DFT results

the gas-phase reaction PtCl2(CO)2 → PtCl(CO)2 + Cl was studied in RPBE//PBE0-D3(BJ) (remark: not checked against measurements), where its enthalpy change for the reaction at 298 K equals 289.0 kJ/mol.
Within PW6B95-D3(BJ)//ωB97X-D3(BJ), the gas-phase ligand exchange Pt(CH3)3Cp + SiH2Cl2 → Pt(CH3)2CpCl + SiH2ClCH3 (remark: not checked against measurements) is found to have a molar reaction enthalpy ΔrH at T = 298 K of 14.2 kJ/mol.
the gas-phase reaction ZnCl(OiPr) → ZnCl(OH) + propene was studied in ωB97M(2)//PBE0-D3(BJ) (remark: not checked against measurements), where its ΔH(298 K) of reaction equals 60.6 kJ/mol.
Within ωB97M(2)//PBE0-D3(BJ), the gas-phase reaction WO2Cl2 + HF → WO2FCl + HCl is found to have a ΔH(298 K) of reaction of 2.8 kJ/mol.
Within r2SCAN-D4//PBE0-D3(BJ), the gas-phase reaction Si(nPr)(OMe)3 + NH3 → Si(NH2)(OMe)3 + C3H8 is found to have a ΔH(298 K) of reaction of -67.3 kJ/mol.
Within r2SCAN+rVV10//PBE0-D3(BJ), the gas-phase reaction Rh(EtCp)(chd) → Rh(EtCp) + chd (chd: 1,3-cyclohexadiene) (remark: not checked against measurements) is found to have an enthalpy change for the reaction at 298 K of 360.2 kJ/mol.
Within rev-vdW-DF2//PBE0-D3(BJ), the gas-phase reaction Ru(C6H6)(tmm) → Ru(tmm) + C6H6 (tmm: trimethylenemethane) (remark: not checked against measurements) is found to have an enthalpy change for the reaction at 298 K of 297.5 kJ/mol.
the gas-phase reaction AlH2(CH3CH(CH3)O) → AlH2(CH3) + CH3CHO was studied in optB88-vdW//PBE0-D3(BJ) (remark: not checked against measurements), where its enthalpy change for the reaction at 298 K equals 169.5 kJ/mol.
Within ωB97M(2)//PBE0-D3(BJ), the gas-phase reaction InH3 + HF → InH2F + H2 (remark: not checked against measurements) is found to have a ΔH(298 K) of reaction of -66.9 kJ/mol.
the gas-phase reaction MoI4 + H2 → MoHI3 + HI was studied in r2SCAN-D4//PBE0-D3(BJ) (remark: not checked against measurements), where its ΔH(298 K) of reaction equals 129.8 kJ/mol.
the gas-phase reaction SiHMe(OEt)2 → Si(OEt)2 + CH4 was studied in ωB97M(2)//PBE0-D3(BJ), where its ΔH(298 K) of reaction equals 124.5 kJ/mol.
the gas-phase reaction SiHMe(OEt)2 + H2O → SiMe(OH)(OEt)2 + H2 was studied in CCSD(T)//PBE0-D3(BJ), where its ΔH(298 K) of reaction equals -109.6 kJ/mol.
the gas-phase reaction TaCl4(NEt2) → TaHCl4 + EtN=CHMe was studied in ωB97M(2)//PBE0-D3(BJ) (remark: not checked against measurements), where its ΔH(298 K) of reaction equals 203.2 kJ/mol.
Within PW6B95-D3(BJ)//ωB97X-D3(BJ) (ωB97X-V for some structures), the gas-phase reaction Ru(tmm)(CO)2 + C6H5OH → RuH(OC6H5)(tmm)(CO)2 (second reactant: a molecular model of a phenolic hydroxyl; surface modeled: an oxidised carbon mask, or a resist; tmm: trimethylenemethane) (remark: not checked against measurements; a species has a lower, rearranged form; a species is a high-lying triplet, not what would really form) is found to have a molar reaction enthalpy ΔrH at T = 298 K of 158.3 kJ/mol.
the gas-phase reaction WOF4 + NH3 → WOF3(NH2) + HF was studied in r2SCAN-D4//PBE0-D3(BJ) (remark: not checked against measurements), where its ΔH(298 K) of reaction equals 63.3 kJ/mol.
the gas-phase protolysis Ir(acac)(cod) + CH3OH → Ir(CH3O)(cod) + Hacac (Hacac: acetylacetone (enol), acac: acetylacetonate, cod: 1,5-cyclooctadiene) was studied in ωB97M-V//ωB97X-D3(BJ) (remark: this method missed its lab check on transition metals' reaction enthalpies), where its molar reaction enthalpy ΔrH at T = 298 K equals 152.7 kJ/mol, its reaction Gibbs free energy (T = 100 °C, p = 1 bar) equals 139.5 kJ/mol, its reaction Gibbs free energy (T = 200 °C, p = 1 bar) equals 135.8 kJ/mol, its reaction Gibbs free energy (T = 300 °C, p = 1 bar) equals 132.2 kJ/mol and its reaction Gibbs free energy (T = 400 °C, p = 1 bar) equals 128.5 kJ/mol.